First-principles data

r²SCAN+rVV10 gives a freestanding ZrO2 membrane with (111) faces and 5 cation layers, derived from the monoclinic P21/c polymorph (F substituted for O at 2 F per O, 4 O replaced per 49 Å² on each face) (remark: not checked against measurements) a percentage change from bulk in the separation of cation layers 1 and 2 (labelled from the surface inwards, mean of upper and lower faces) of 2.8 % and a percentage change from bulk in the separation of cation layers 2 and 3 (labelled from the surface inwards, mean of upper and lower faces) of 0.0 %.
r²SCAN+rVV10 gives a vacuum-separated Hf0.5Zr0.5O2 (111) slab containing 5 cation planes and constructed from the non-centrosymmetric orthorhombic structure (space group Pca2_1) (polar axis c, Hf and Zr in alternate planes, in-plane lattice relaxed, with areas as cut, bare) (remark: this method missed its lab check) a deviation of the cation interplanar spacing d_1,2 from its bulk value (planes indexed from the surface with positive polarization charge) of 1.4 %, a deviation of the cation interplanar spacing d_2,3 from its bulk value (planes indexed from the surface with positive polarization charge) of 1.7 %, a deviation of the cation interplanar spacing d_3,4 from its bulk value (planes indexed from the surface with positive polarization charge) of 1.7 % and a deviation of the cation interplanar spacing d_4,5 from its bulk value (planes indexed from the surface with positive polarization charge) of 1.3 %.
r²SCAN+rVV10 gives a vacuum-separated HfO2 (101) slab containing 8 cation planes and constructed from the non-centrosymmetric orthorhombic structure (space group Pca2_1) (polar c axis, 1 O replaced by N on the positive surface and 1 by F on the negative surface per 36 Å² cell) (remark: not checked against measurements) a deviation of the cation interplanar spacing d_1,2 from its bulk value (planes indexed from the surface with positive polarization charge) of -7.0 %, a deviation of the cation interplanar spacing d_2,3 from its bulk value (planes indexed from the surface with positive polarization charge) of -0.1 %, a deviation of the cation interplanar spacing d_3,4 from its bulk value (planes indexed from the surface with positive polarization charge) of 1.4 %, a deviation of the cation interplanar spacing d_4,5 from its bulk value (planes indexed from the surface with positive polarization charge) of 0.4 %, a deviation of the cation interplanar spacing d_5,6 from its bulk value (planes indexed from the surface with positive polarization charge) of -1.7 % and a deviation of the cation interplanar spacing d_6,7 from its bulk value (planes indexed from the surface with positive polarization charge) of 5.7 %.